[PET-OMat-S (machine-learned potential)] ordered Ta0.5Nb0.5N [Pmma, orthorhombic]: energy of formation = -1.09 eV/atom
[DFT (PBE)] GeZrTa2O8 [P-4m2, tetragonal]: energy of formation = -2.49 eV/atom
[AM05] Nb5As4 [I4/m, tetragonal]: energy of formation = -0.65 eV/atom
[MS2] IrNiGeSi [Pm, monoclinic] (remark: doubtful: it includes the strain energy of another functional's geometry): energy of formation = -0.41 eV/atom